Simulation summary

NF3 adsorbed on hydroxylated bixbyite Y2O3(111), with 3.1 bridging OH per nm², coverage 0.52 per nm², intact by HSE06-D3//r²SCAN+rVV10 (remark: not checked against measurements; at best metastable, as a reacted form is lower in r2SCAN+rVV10) => adsorption energy E_ads (negative = exothermic) -0.30 eV
HfCl4 adsorbate on a bare β-Si3N4(0001) slab, coverage 0.67 per nm², intact by rev-vdW-DF2//r²SCAN+rVV10 (remark: not checked against measurements; partly dissociated, with a bond stretched by over 18%; the surface is metastable, as it has a lower form) => adsorption energy E_ads (negative = exothermic) -5.25 eV
SnCl4 on the bare (101) surface of anatase TiO2, coverage 0.86 per nm², intact by RPBE-D3//r²SCAN+rVV10 (remark: not checked against measurements) => adsorption energy E_ads (negative = exothermic) -1.03 eV
atomic O adsorbed on aminated monoclinic HfO2(001), with 3.8 bridging NH2 and 3.8 bridging OH per nm², coverage 0.95 per nm² by HSE06-D3//r²SCAN+rVV10 (remark: not checked against measurements; the surface is metastable, as it has a lower form; at best metastable, as a reacted form is lower in r2SCAN+rVV10; a bond of the surface opens) => adsorption energy E_ads (negative = exothermic) -2.96 eV, adsorption energy with respect to 1/2 O2(g) -0.25 eV
CO adsorbed on a bare Si0.5Ge0.5(100) slab, p(2×2), dimers buckled, coverage 0.82 per nm², intact by ωB97M-V//r²SCAN+rVV10 (remark: the same calculation in r2SCAN+rVV10 missed its lab check; one random arrangement of the alloy) => adsorption energy E_ads (negative = exothermic) -0.78 eV
NH3 adsorbed on N-precovered Rh(111) with 6.0 N atoms per nm², 1.01 nm² cell by optB88-vdW//rev-vdW-DF2 (remark: the same calculation in rev-vdW-DF2 missed its lab check on clean surfaces; the layer has a lower arrangement that the search missed) => E_ads (negative if bound) -1.40 eV, shift in adsorption energy vs. the clean surface (positive if weaker) -0.27 eV
HexSH adsorbed on 4H-SiC(0001), with one OH on each top Si atom, coverage 0.56 per nm², intact by RPBE-D3//r²SCAN+rVV10 (remark: not checked against measurements; an idealized termination) => adsorption energy E_ads (negative = exothermic) -0.58 eV
HNEt2 adsorbed on bare Si(100), with buckled dimers (p(2×2)), coverage 0.85 per nm², intact by ωB97M-V//r²SCAN+rVV10 (remark: the same calculation in r2SCAN+rVV10 missed its lab check) => adsorption energy E_ads (negative = exothermic) -2.20 eV
CH3I/NbSi2(10-12) (Si-terminated) by RPBE//rev-vdW-DF2 (remark: the same calculation in rev-vdW-DF2 missed its lab check) => E_ads (negative if bound) -0.07 eV, E_f [CH4(g)/HI(g)/H2(g) reference] 0.66 eV
AlMeCl2 adsorbed on α-quartz SiO2(0001) with 9.7 geminal silanols per nm², coverage 0.70 per nm², intact by r²SCAN+rVV10 (remark: this method missed its lab check; counts from the monomer, though the vapour can be largely dimers) => adsorption energy E_ads (negative = exothermic) -1.53 eV
Al(CH3CH(CH2)CH3)2(CH2CHCH2) adsorbed on Al/Rh-terminated RhAl(110) by r²SCAN+rVV10//rev-vdW-DF2 (remark: the same calculation in rev-vdW-DF2 missed its lab check; a bond is so stretched that an adsorbate may be little more than its pieces) => E_ads (negative if bound) -2.96 eV, formation energy, ΔE_form, using solid Al, CH4 gas and H2 gas as references 6.49 eV
atomic F adsorbed on hydroxylated bixbyite In2O3(111), with 3.4 bridging OH per nm², coverage 0.56 per nm² by HSE06-D3//r²SCAN+rVV10 (remark: not checked against measurements; the program warned about an electronic state; the gap nearly closes, so it's sensitive to the cell and method) => adsorption energy E_ads (negative = exothermic) -1.56 eV, adsorption energy with respect to 1/2 F2(g) -0.79 eV
Pt(MeCp)Me3 adsorbed on amorphous InGaZnO4 with 6.9 OH per nm², coverage 0.86 per nm², intact by ωB97M-V//r²SCAN+rVV10 (remark: not checked against measurements; one small patch, and a learned potential made the glass; the surface is metastable, as it has a lower form) => adsorption energy E_ads (negative = exothermic) -0.95 eV
CH3CH(CH3)OH adsorbed on Al-terminated γ-TiAl(110) by optB88-vdW//rev-vdW-DF2 (remark: the same calculation in rev-vdW-DF2 missed its lab check) => E_ads (negative if bound) -0.91 eV, E_f [CH4(g)/H2O(g)/H2(g) reference] 1.21 eV
trisilylamine adsorbed on bare Ge(100), with buckled dimers (p(2×2)), coverage 0.78 per nm², intact by rev-vdW-DF2//r²SCAN+rVV10 (remark: the same calculation in r2SCAN+rVV10 missed its lab check; at best metastable, as a reacted form is lower in r2SCAN+rVV10) => adsorption energy E_ads (negative = exothermic) -0.61 eV
AlCl adsorbate on Cu(111) by r²SCAN+rVV10//rev-vdW-DF2 (remark: the same calculation in rev-vdW-DF2 missed its lab check) => E_ads (negative if bound) -2.64 eV, formation energy, ΔE_form, using solid Al, HCl gas and H2 gas as references -1.87 eV
HBr(ads) on β-Mo2N(001) (Mo/N-term.) by RPBE//rev-vdW-DF2 (remark: the same calculation in rev-vdW-DF2 missed its lab check; some starts fell apart, so it may be short-lived) => E_ads (negative if bound) -0.05 eV
ZrCl4 adsorbed on the clean La2O3(0001) surface of the hexagonal phase, coverage 0.83 per nm², intact by rev-vdW-DF2//r²SCAN+rVV10 (remark: not checked against measurements) => adsorption energy E_ads (negative = exothermic) -2.43 eV
atomic F adsorbed on Al-terminated RuAl(100) precovered with 16.7 F per nm², 1.07 nm² cell by rev-vdW-DF2 (remark: this method missed its lab check on clean surfaces; the surface itself rearranges; the search may have missed a lower arrangement of the layer) => E_ads (negative if bound) -4.49 eV, shift in adsorption energy vs. the clean surface (positive if weaker) 1.44 eV
WF6 on fluorinated wurtzite ZnO(10-10), surface F density 11.9 × 10¹⁴ cm⁻², coverage 0.75 per nm², intact by r²SCAN+rVV10 (remark: not checked against measurements; the surface is metastable, as it has a lower form; at best metastable, as a reacted form is lower in r2SCAN+rVV10; a bond of the surface opens) => adsorption energy E_ads (negative = exothermic) -1.01 eV
Ni/Si-terminated NiSi(111) with adsorbed SiH2Cl2 by optB88-vdW//rev-vdW-DF2 (remark: the same calculation in rev-vdW-DF2 missed its lab check) => E_ads (negative if bound) -0.49 eV, E_f [HCl(g)/SiH4(g)/H2(g) reference] -2.13 eV
Ir(Me-amd)(CO)2 adsorbed on Ir(111), Me-amd: N,N'-dimethylacetamidinate by rev-vdW-DF2 (remark: this method missed its lab check) => E_ads (negative if bound) -3.39 eV, formation energy relative to Ir(s), CH4(g), NH3(g), H2O(g) and H2(g) 5.70 eV
Ti(N(CH3)2)4/Al3Ti(110) (Al-terminated) by optB88-vdW//rev-vdW-DF2 (remark: the same calculation in rev-vdW-DF2 missed its lab check) => E_ads (negative if bound) -1.66 eV, formation energy w.r.t. Ti(s) + CH4(g) + NH3(g) + H2(g) 3.80 eV
MeSH adsorbed on bare W(110), coverage 0.88 per nm², intact by r²SCAN+rVV10 (remark: this method missed its lab check; at best metastable, as a reacted form is lower in r2SCAN+rVV10) => adsorption energy E_ads (negative = exothermic) -1.89 eV
SiBr4 adsorbed on bare C54-TiSi2(001), coverage 0.64 per nm², intact by optB88-vdW (remark: not checked against measurements; partly dissociated, with a bond stretched by over 18%; the thin slab distorts; the surface is metastable, as it has a lower form; at best metastable, as a reacted form is lower in r2SCAN+rVV10) => adsorption energy E_ads (negative = exothermic) -3.21 eV
clean In0.5Ga0.5As(110) with adsorbed CF2, coverage 0.69 per nm², intact by r²SCAN+rVV10 (remark: this method missed its lab check; the alloy is an ordered stand-in; a bond of the surface opens) => adsorption energy E_ads (negative = exothermic) -1.50 eV
B2H6 adsorbed on amorphous Al2O3 with 7.2 F per nm², coverage 0.90 per nm², intact by rev-vdW-DF2//r²SCAN+rVV10 (remark: not checked against measurements; one small patch, and a learned potential made the glass; the surface is metastable, as it has a lower form) => adsorption energy E_ads (negative = exothermic) -0.50 eV
CH2CCH2 adsorbate on Ru(0001) by rev-vdW-DF2 (remark: this method missed its lab check) => E_ads (negative if bound) -2.58 eV, formation energy w.r.t. CH4(g) + H2(g) 2.12 eV
atomic Cl adsorbed on bare TiN(100), coverage 0.86 per nm² by rev-vdW-DF2 (remark: the same calculation in r2SCAN+rVV10 missed its lab check) => adsorption energy E_ads (negative = exothermic) -3.97 eV, adsorption energy with respect to 1/2 Cl2(g) -2.55 eV
Mo(PhEt)2 adsorbed on Mo(110) precovered with 4.6 O per nm², 1.75 nm² cell, PhEt: ethylbenzene by r²SCAN+rVV10//rev-vdW-DF2 (remark: the same calculation in rev-vdW-DF2 missed its lab check on clean surfaces) => E_ads (negative if bound) -2.15 eV, shift in adsorption energy vs. the clean surface (positive if weaker) 0.36 eV
atomic Cl adsorbed on bare tetragonal SrTiO3(001), TiO2-ended, coverage 0.83 per nm² by rev-vdW-DF2//r²SCAN+rVV10 (remark: not checked against measurements; a self-trapped state could be lower; the gap nearly closes, so it's sensitive to the cell and method; the real surface's reconstruction is left out) => adsorption energy E_ads (negative = exothermic) -2.02 eV, adsorption energy with respect to 1/2 Cl2(g) -0.61 eV
clean NiAl(110) with adsorbed N2O, coverage 1.08 per nm², intact by rev-vdW-DF2 (remark: the same calculation in r2SCAN+rVV10 missed its lab check; at best metastable, as a reacted form is lower in r2SCAN+rVV10) => adsorption energy E_ads (negative = exothermic) -1.26 eV